[rVV10] Se2SnTe2Ti (space group P2/m): V/N = 28.1 Å3/atom
[BEEF-vdW] CuCdAlS3 (space group Cm), (010) surface, 3.8 Å film: EA = 3.81 eV
[LDA] Al3Ga2P3Sb2 (space group Imm2), neutral Sb-site vacancy (VSb), 30-atom supercell: theoretical HOMO-LUMO gap = 0.000 eV
[HISS] AsPdSr (space group P63/mmc), (11-20) facet, d_slab = 4.2 Å: valence band maximum below the vacuum level = 4.35 eV
[SCAN] Hf3Ni2Si4Ti (space group Amm2) (remark: doubtful: it includes the strain energy of another functional's geometry): formation energy referenced to the P4/mbm phases of Ti2NiSi2 and Hf2NiSi2 = -0.082 meV atom⁻¹
[r2SCAN+rVV10] FeIrTi2 (space group Fm-3m), neutral Ti-on-Fe antisite defect (TiFe), 32-atom simulation cell, with respect to the elemental phases (remark: doubtful: it includes the strain energy of another functional's geometry): defect formation enthalpy ΔHf = 0.52 eV
[HSE06] Pt2In3 (space group P-3m1), Pd substituting for Pt, 1 in 18: energy of substitution = 0.00 eV
[optB88-vdW] LaAgSeTe (space group P21/c), neutral Te-on-Se antisite, 32-atom cell: theoretical widest gap in the density of states around EF = 0.622 eV, theoretical HOMO-LUMO gap = 0.622 eV
[MS0] B2IrO6Rh (space group R-3), Pb-on-Ir substitution (PbIr), sublattice concentration 1/4 (remark: doubtful: it includes the strain energy of another functional's geometry): energy of substitution = -0.15 eV
[HSE06] RaS2 (space group C2/c), Se-on-S substitution (SeS), sublattice concentration 1/16: cell parameter a = 9.532 Å, lattice parameter b = 4.922 Å, c lattice constant = 9.359 Å, d_avg (doped site to nearest atom) = 2.250 Å, atomic volume change ΔΩ/Ω0 = 0.944 %
[HSE06] ReSe4Zr (space group C2/m): D(E) averaged from about 0.4 eV below to about 0.4 eV above EF = 0.319 states/eV per atom
[rev-vdW-DF2] Hg2InRbTe4 (space group I222), (010) facet, d_slab = 13.2 Å: theoretical energy gap = 1.53 eV
[r²SCAN] Al2GaInN4 (space group I-4): theoretical energy gap = 2.57 eV
[r²SCAN] Fe8MgSc3 (space group R3m), neutral Sc-site vacancy (VSc) (next to 12 Fe and 4 Sc), 36-atom supercell: D(E) averaged from about 0.4 eV below to about 0.4 eV above EF = 0.831 states/eV per atom, spin polarization near EF = -58.16 %, total spin magnetic moment of the cell = 50.63 Bohr magnetons, largest atomic spin magnetic moment = 2.700 Bohr magnetons
[PBEsol] HIOSr (space group Pnma), (010) facet, d_slab = 6.3 Å: EA = 1.87 eV
[PBEsol] Cd2MgS3 (space group Immm), (001) facet, d_slab = 11.3 Å: EA = 4.91 eV
[HSE12] InLa2 (space group Pnma), (001) facet, d_slab = 19.5 Å: electron work function = 3.26 eV
[r²SCAN] AsSb3Sc6Se2 (space group C2/m), (010) facet, d_slab = 5.9 Å: electron work function = 3.81 eV
[SCAN+rVV10] Se2Si (space group P-4m2), nanosheet, thickness of 2 layers: electron effective mass m* = 0.24 m_e
[r²SCAN] Ti2Te3 (space group C2/m), (100) surface, 6.0 Å film: EA = 4.50 eV
[HSE06] Mg4ZnSSe4 (space group P1): optical absorption threshold at 10 per micron = 4.845 eV, reflectivity at 589 nm = 13.71 %, real refractive index (589 nm) = 2.176, imaginary part of the refractive index at 589 nm = 0.000, real refractive index (193 nm) = 3.001, imaginary part of the refractive index at 193 nm = 1.676
[AM05] Al3In2Sb5 (space group I-4m2): directionally averaged hole effective mass (harmonic mean) = 0.111 m_e
[PBEsol] AlInLa2Pd4 (space group P-3m1), Cd-on-In substitution (CdIn), sublattice concentration 1/4: D(E) averaged from about 0.4 eV below to about 0.4 eV above EF = 0.523 states/eV per atom
[PBEsol] CuMg3Y2 (space group R-3m), Ca-on-Y substitution (CaY), sublattice concentration 1/8: D(E) averaged from about 0.4 eV below to about 0.4 eV above EF = 0.899 states/eV per atom